At the r²SCAN level, AlBN2 [P-4m2] (remark: doubtful: the cell and its end members may not have kept one structure) shows a ΔH_mix relative to BN (F-43m) and AlN (F-43m) of 348.8 meV atom⁻¹.